We ran r2SCAN+U on Mn2(PO4)F in C2/c and found that its incompressibility is 111 GPa.
We ran DFT (r2SCAN) on borohydride sodalite (Na₄Al₃Si₃O₁₂(BH₄)) and found that its incompressibility is 56 GPa.
When Ba2AuGaN in P21/m is calculated with r2SCAN+rVV10, the incompressibility is 36 GPa.
We ran DFT (r2SCAN) on Zr8Pd3In in P4/mmm and found that its incompressibility is 120 GPa.
We ran r2SCAN+rVV10 on Sr3P4 in Fdd2 and found that its incompressibility is 48 GPa.
When BaAuTe₂ in I4̄2d is calculated with r2SCAN+rVV10, the incompressibility is 42 GPa.
We ran DFT (r2SCAN) on Na2O2 in P-62m and found that its incompressibility is 57 GPa.
We ran DFT (r2SCAN) on LuNbN₂ in P6₃/mmc and found that its incompressibility is 261 GPa.